Computed values

## Cr₈NiPd (space group Cmmm)
MACE-MPA-0 (machine-learned potential) results
atomic volume: 12 Å³ per atom